DFT results

At the r2SCAN level, the (114) surface of Ni8ZnSi2 in Immm (no spin) shows a surface energy of 2.16 J/m2.

According to r2SCAN, the (001) surface of Ti3B2 in P4/mbm has a surface energy of 2.68 J/m2.

At the r²SCAN+rVV10 level, the (01-15) face of MgZrO3 (magnesium zirconate) in R3c, rhombohedral shows a surface energy of 2.00 J/m2.

At the PBEsol level, the (10-12) surface of Nb2Co3Ge in P63/mmc (no spin) shows a surface energy of 2.65 J/m2.